crystal	space group	theory	formation energy from the elements [eV/atom]	observed
Cs2O13Si2U3	R-3m	r2SCAN+U	-3.13	-
ClLaSe	Pnma	DFT-PBE	-2.21	-
iron disilicide	Fm-3m	DFT (r2SCAN)	-0.08	FeSi2 (beta-lebanite, Cmce): formation enthalpy -81.17 kJ/mol
CoC4N3	R-3c	DFT (r2SCAN)	0.58	-
F3HfORb	P21/m	DFT (r2SCAN)	-3.59	-
Cs2InTe4Tl	I-42m	r2SCAN+rVV10	-0.81	-
MnNi2Si	Pmmn	DFT (r2SCAN)	-0.44	-
silver iron sulfide	P1	DFT (r2SCAN)	-0.40	-
AgBS2	I-42d	r2SCANh	-0.35	-
Gd2RhAl3	P63/mmc	DFT-PBE	-0.71	-
CuS3SrYb	Cmcm	DFT (r2SCAN)	-1.82	-
CoO4Sr2	Ama2	r2SCAN+U	-2.24	-